Simulation summary

monolayer WSSe (Se side down) on Au(111) was studied in r2SCAN+rVV10, where its ideal work of separation (unrelaxed) equals 0.603 J/m2, its monolayer–substrate separation equals 2.97 angstrom, its work function Φ of the contact equals 5.25 eV and its ΔE_vac on adding the sheet equals -0.131 eV.
Within r2SCAN+rVV10 with HSE06 band edges, Zr(0001)/antifluorite-type Li2O(111) is found to have an Ec − EF at the interface of 4.04 eV.
Si/Si0.25Ge0.625Sn0.125 on Si0.6875Ge0.3125(001) was studied in HSE06 + SOC, where its ΔEc (Si0.25Ge0.625Sn0.125 relative to Si) equals 0.391 eV, its ΔEv (Si relative to Si0.25Ge0.625Sn0.125) equals -0.897 eV, its calculated energy gap of Si equals 0.918 eV and its calculated energy gap of Si0.25Ge0.625Sn0.125 equals 0.411 eV.
Within DFT-r2SCAN, Ti3Si (#221) is found to have a modulus of rigidity of 61 GPa and an E of 159 GPa.
Within r2SCAN+rVV10, a film of Au(110) [Fm-3m] on Sc2Si2O7(010) [C2/m] (remark: this method failed a lab check: work of separation) is found to have a work per unit area to separate the interface into two free surfaces of 0.861 J/m2.
Co(0001) on TiN(110) (rock salt structure) was studied in r2SCAN+rVV10, where its reversible work per unit area to separate the interface into two free surfaces equals 3.31 J/m2, its work of adhesion (limited to the metal's work of cohesion) equals 3.31 J/m2, its angle of contact equals 72.5 ° and its equilibrium interfacial distance d0 equals 1.93 angstrom.
a film of V(110) [Im-3m] on InSe(0001) [R3m] was studied in r2SCAN+rVV10, where its shortest interfacial contact distance equals 2.40 angstrom and its interface dipole Δ equals -0.0475 eV.
Within r2SCAN+rVV10 with HSE06 band edges, NaBr(100) [Fm-3m]/GaSb(110) [F-43m] is found to have a ΔEv (NaBr relative to GaSb) of -3.19 eV and a ΔEc (NaBr relative to GaSb) of 1.53 eV.
Within r2SCAN with HSE06 band edges, the TiGe2/Ge(111) metal-semiconductor junction is found to have an Ec − EF at the interface of 0.603 eV and an EF − Ev at the interface of 0.0501 eV.
V on SiGe(110) was studied in r2SCAN with HSE06 band edges, where its Ec − EF at the interface equals 0.613 eV and its EF − Ev at the interface equals 0.422 eV.
Within r2SCAN+rVV10, I41/a NbO2(100) on P63/mmc WSe2(0001) is found to have a work per unit area to separate the interface into two free surfaces of 0.310 J/m2, a shortest interfacial contact distance of 3.00 angstrom and an interface dipole Δ of -0.0557 eV.
a film of InGaP2(112) [P-4m2] [zincblende (110)] on RbLaSe2(10-14) [R-3m] was studied in r2SCAN+rVV10, where its work per unit area to separate the interface into two free surfaces equals 0.411 J/m2, its shortest interfacial contact distance equals 2.71 angstrom and its interface dipole Δ equals 1.08 eV.
SrO2(001) [I4/mmm]/Si2N2O(110) [Cmc2_1] was studied in r2SCAN+rVV10 with HSE06 band edges, where its ΔEv (SrO2 relative to Si2N2O) equals -0.630 eV and its ΔEc (SrO2 relative to Si2N2O) equals -2.58 eV.
InGaO3(10-12) [P6_3/mmc]/Ag3PS4(100) [Pmn2_1], coincidence cell 2 was studied in r2SCAN+rVV10 with HSE06 band edges, where its ΔEv (InGaO3 relative to Ag3PS4) equals -2.06 eV and its ΔEc (InGaO3 relative to Ag3PS4) equals -1.06 eV.
C(110) [Fd-3m]/Sc2O3(110) [Ia-3] was studied in r2SCAN+rVV10 with HSE06 band edges, where its ΔEv (C relative to Sc2O3) equals 1.69 eV and its ΔEc (C relative to Sc2O3) equals 1.30 eV.
CaH2(001) [Pnma]/BaAgP(10-12) [P6_3/mmc] was studied in r2SCAN+rVV10 with HSE06 band edges, where its ΔEv (CaH2 relative to BaAgP) equals -2.52 eV and its ΔEc (CaH2 relative to BaAgP) equals 0.873 eV.
a film of Pd2Si(10-10) [P-62m] on Cs(110) [Im-3m] was studied in r2SCAN+rVV10, where its work per unit area to separate the interface into two free surfaces equals 1.03 J/m2, its shortest interfacial contact distance equals 3.29 angstrom and its V_CPD equals 2.60 eV.
Within r2SCAN+rVV10, a film of Pt(111) [Fm-3m] on Ba2TiO4(001) [P2_1/c] (remark: this method failed a lab check: work of separation) is found to have a work per unit area to separate the interface into two free surfaces of 0.877 J/m2.
VB2(10-11) [P6/mmm] on a CaMg2Sb2(0001) [P-3m1] substrate was studied in r2SCAN+rVV10 with HSE06 band edges (remark: this method failed a lab check: a barrier's change between two metals on one substrate), where its Ec − EF at the interface equals 0.675 eV and its EF − Ev at the interface equals 0.499 eV.
Within r2SCAN+rVV10, Cmc21 MoP2(021) on Fm-3m TaN(100), fit 2 is found to have a work per unit area to separate the interface into two free surfaces of 2.57 J/m2, a shortest interfacial contact distance of 2.22 angstrom and a V_CPD of 1.70 eV.
Within r2SCAN+rVV10, a film of TaB(010) [Cmcm] on TlSbTe2(10-14) [R-3m] is found to have a shortest interfacial contact distance of 2.80 angstrom and an interface dipole Δ of -0.118 eV.
Within r2SCAN+rVV10, I-42d ZnSnP2(100) on Amm2 BaTiO3(100), fit 2 is found to have a work per unit area to separate the interface into two free surfaces of 0.452 J/m2, a shortest interfacial contact distance of 1.66 angstrom and an interface dipole Δ of 0.0491 eV.
Within r2SCAN+rVV10 with HSE06 band edges, Pt3Si(110) [C2/m] on a CaIn2P2(0001) [P6_3/mmc] substrate (remark: this method failed a lab check: a barrier's change between two metals on one substrate) is found to have an Ec − EF at the interface of 1.32 eV and an EF − Ev at the interface of -0.178 eV.
Within DFT-r2SCAN, InZnTi6 (#200) is found to have an atomic volume of 17 Å^3/atom.